First-principles data

Y₂AuZn (P4/mmm, no. 123), Ag_Au defect, 1 in 8; r²SCAN+SOC; N(E) within ~0.4 eV of EF: 0.616 states/eV per atom
Ba₅Pt₂In (Fmmm, no. 69), v_Ba⁰ defect (14-fold site), 32-atom cell; rMS-RPBEl; N(E) within ~0.4 eV of EF: 0.725 states/eV per atom
Mg₂In₄AlZnSn₄ (I222, no. 23); hybrid DFT (HSE06); N(E) within ~0.4 eV of EF: 0.308 states/eV per atom
Mn₅FeGe₃ (P6₃/mcm, no. 193), v_Ge⁰ defect, 36-atom cell; HISS; N(E) within ~0.4 eV of EF: 0.354 states/eV per atom; spin polarization around the Fermi energy: -32.89 %; total magnetization of the cell: 89.74 Bohr magnetons; largest local spin magnetic moment μ_spin: 4.162 Bohr magnetons
SrAu3Si2 (P-1), Al substituting for Si (6-fold site), 1 in 8; DFT-PBEsol; N(E) within ~0.4 eV of EF: 0.366 states/eV per atom
Ba₂Au₃Zn₄Al (P-4m2, no. 115); hybrid DFT (HSE06); N(E) within ~0.4 eV of EF: 0.426 states/eV per atom
Ba₂AuZn₃ (Fmmm, no. 69); DFT (r2SCAN); N(E) within ~0.4 eV of EF: 0.701 states/eV per atom
Fe5Si3 (I4/mcm), As substituting for Si (next to 8 Fe and 2 Si), 1 in 12; DFT (r2SCAN); N(E) within ~0.4 eV of EF: 0.527 states/eV per atom; spin polarization around the Fermi energy: -51.93 %; total magnetization of the cell: 38.3 Bohr magnetons; largest local spin magnetic moment μ_spin: 2.200 Bohr magnetons
CuBSe₂ (C2/m, no. 12), Bi_Se defect (4-fold site), 1 in 16; OFR2; N(E) within ~0.4 eV of EF: 0.290 states/eV per atom
La₃AgAl₃Ge₂ (P31m, no. 157), Alᵢ⁰ defect, 27-atom cell; DFT (LDA); N(E) within ~0.4 eV of EF: 0.469 states/eV per atom
CrHfCN (P3m1, no. 156), v_Hf⁰ defect (next to 3 C and 3 N), 48-atom cell; DFT (r2SCAN) (remark: doubtful); N(E) within ~0.4 eV of EF: 0.246 states/eV per atom; spin polarization around the Fermi energy: 70.91 %; total magnetization of the cell: 29.75 Bohr magnetons
Sc₈RuCu₂ (C2/m, no. 12); optB86b-vdW; N(E) within ~0.4 eV of EF: 0.875 states/eV per atom
HfZr2O (Pnna); hybrid DFT (HSE06); N(E) within ~0.4 eV of EF: 0.366 states/eV per atom
Mo2VSnS8 (P3m1), neutral Mo vacancy (site 1 of 2), 36-atom cell; DFT (LDA); N(E) within ~0.4 eV of EF: 0.303 states/eV per atom; spin polarization around the Fermi energy: -7.51 %; total magnetization of the cell: 1.703 Bohr magnetons; largest local spin magnetic moment μ_spin: 0.527 Bohr magnetons
NbRu₂Al (Fm-3m, no. 225), Mn_Nb defect, 1 in 8; DFT-PBEsol; N(E) within ~0.4 eV of EF: 0.181 states/eV per atom; spin polarization around the Fermi energy: 33.06 %; total magnetization of the cell: 2.043 Bohr magnetons; largest local spin magnetic moment μ_spin: 2.583 Bohr magnetons
Zr₄Co₇Ge₆ (Im-3m, no. 229); hybrid DFT (HSE06); N(E) within ~0.4 eV of EF: 0.445 states/eV per atom
MgLaNi₂Si₂ (C2/m, no. 12); DFT (r2SCAN); N(E) within ~0.4 eV of EF: 0.571 states/eV per atom
BaAgGaGe₂ (I-4m2, no. 119); BEEF-vdW; N(E) within ~0.4 eV of EF: 0.344 states/eV per atom
Ca3ScAu4 (P4/mmm), Zn substituting for Au (14-fold site), 1 in 16; DFT (r2SCAN) (remark: doubtful); N(E) within ~0.4 eV of EF: 0.575 states/eV per atom
La₃GaO (Pm-3m, no. 221), Cl_O defect, 1 in 8; hybrid DFT (HSE06); N(E) within ~0.4 eV of EF: 0.530 states/eV per atom
Nb₂AgF₁₂ (P-1, no. 2); vdW-DF2; N(E) within ~0.4 eV of EF: 0.203 states/eV per atom
NbSi₂C₃ (Cm, no. 8); r²SCAN+SOC; N(E) within ~0.4 eV of EF: 0.366 states/eV per atom
Pd₅Zn (P-62m, no. 189), v_Pd⁰ defect (next to 10 Pd and 2 Zn), 36-atom cell; HSEsol; N(E) within ~0.4 eV of EF: 0.867 states/eV per atom
Mg₃Pt₄Zn (C2/m, no. 12), Hg_Zn defect, 1 in 4; rev-vdW-DF2; N(E) within ~0.4 eV of EF: 0.253 states/eV per atom